compound  space group  case  functional  remark  result
Pt6AgIn  P4/mmm  -  HSE06  -  DOS within ~0.4 eV of EF 0.656 states/eV per atom
Pd13In3  Amm2  -  HSE06  -  DOS within ~0.4 eV of EF 0.476 states/eV per atom
HfMn2Al4  I4/mmm  -  rVV10  -  cell volume per atom 15.1 Å³ per atom
Cs2AgAs  Cmcm  -  PET-MAD-S 1.6 (machine-learned potential)  -  cell volume per atom 36.9 Å³ per atom
Sc2MnAgC  P4/mmm  neutral scandium monovacancy (V_Sc), 30-site supercell  r²SCAN  not the ground state  DOS within ~0.4 eV of EF 0.501 states/eV per atom; spin polarization ratio near the Fermi energy -7.06 %; net μ_spin per cell 17.77 μB; maximum local spin moment 3.259 μB
Y5Zn2Bi  I4/mcm  substitutional palladium impurity at the zinc site (Pd_Zn), on 1 of 8 sublattice sites  PET-OMat-S (machine-learned potential)  -  ΔE_sub -1.07 eV
TiCuAl6  P4/mmm  substitutional tungsten impurity at the titanium site (W_Ti), on 1 of 4 sublattice sites  AM05  doubtful: it includes the strain energy of another functional's geometry  ΔE_sub 1.38 eV
ScHfAu4  C2/m  -  GGA-PBEsol  -  DOS within ~0.2 eV of EF 0.199 states/eV per atom